Computed values

Task: estimate the HSE06 on r2SCAN geometries result for an O atom (bonded to 1 In, 1 Ga and 2 Zn at 1.85 to 2.18 Å) in low-density non-crystalline InGaZnO4 (mass density 5.53 g/cm³) (defect-free quenched configuration #8) (remark: such values missed their lab check; a learned potential made the glass).
Answer: C_Q(¹⁷O) 2.22 MHz